First-principles data

Task: estimate the r2SCAN+rVV10 result for the (10-10) surface of TaNb2C3 in P-3m1 (10.9 Å film).
Answer: workfunction 4.15 eV

Task: estimate the DFT-r2SCAN result for the WAg4O4(110) surface in I4/mmm (thickness t = 9.9 Å).
Answer: specific surface energy 0.47 J/m²

Q: What does revPBE give for the (311) face of wolfram (W) in Im-3m (thickness t = 6.7 Å)?
A: The density of states within about 0.2 eV of the Fermi energy is 0.908 states/eV per atom.

Q: What does DFT-PBE give for the Pb2SSe(11-20) surface in R-3m (thickness t = 4.3 Å)?
A: The VBM depth below vacuum is 4.81 eV.

Task: estimate the WC result for a (110)-oriented slab of cobalt disilicide (CoSi2) (around 11 Å in thickness).
Answer: workfunction 4.77 eV

Task: estimate the DFT-PBEsol result for a neutral Sr vacancy in Cd2SrPSb in P3m1 (supercell size: 30 atoms).
Answer: density of states within about 0.4 eV of the Fermi energy 0.213 states/eV per atom

Task: estimate the DFT-PBEsol result for a neutral O vacancy (site 4 of 5) in KLi4NbO5 in P-1 (44-atom cell).
Answer: computed largest energy gap near the Fermi level 2.121 eV and computed E_LUMO − E_HOMO 1.615 eV

Task: estimate the DFT-PBE result for hexagonal molybdenum monophosphide.
Answer: density of states within about 0.2 eV of the Fermi energy 0.378 states/eV per atom and average v_F 6.338 10⁵ m/s

Task: estimate the MACE-MPA-0 (machine-learned potential) result for a neutral Au vacancy (next to 12 Au) in CrAu7 in Fm-3m (32-atom cell, Cr-rich).
Answer: E_form 0.43 eV

Q: What does DFT-PBEsol give for the AlGaInP3(010) surface in Imm2 (thickness t = 7.9 Å)?
A: The computed lowest direct band-gap energy E_dir is 1.504 eV.

Q: What does DFT-PBE give for the LuCsS2(11-20) surface in R-3m (thickness t = 8.1 Å)?
A: The specific surface energy is 0.42 J/m².

Task: estimate the PBE+D3(BJ) result for VHfS4 in P2/m.
Answer: unit cell dimension a 5.581 angstrom, b-axis lattice constant 3.416 angstrom, c lattice constant 5.934 angstrom, volumetric mass density 5.249 g/cm³, average nearest-neighbor distance 2.416 angstrom and interaxial angle β in the conventional cell 90.12 °

Task: estimate the PET-OMat-S (machine-learned potential) result for Sb incorporated on the W sublattice (site 2 of 2) in HfW3S8 in P-6m2 (substitution level 1/9) (remark: doubtful: it includes the strain energy of another functional's geometry).
Answer: substitutional energy 4.41 eV

Q: What does DFT (LDA) give for S substituting for N in rock-salt TiN in Fm-3m (1 in 16) (remark: doubtful: it includes the strain energy of another functional's geometry)?
A: The substitutional energy is 3.36 eV.

Q: What does DFT-r2SCAN give for a neutral Cl vacancy in plumbous chloride (PbCl2) in Fm-3m (supercell size: 24 atoms)?
A: The total magnetization of the cell is 0.999 μB and the maximum spin magnetic moment on a single atom is 0.054 μB.

Task: estimate the DFT-r2SCAN result for a neutral Hf vacancy (site 1 of 3) in Hf5CN4 in R-3m (30-atom cell) (remark: doubtful).
Answer: density of states within about 0.4 eV of the Fermi energy 0.209 states/eV per atom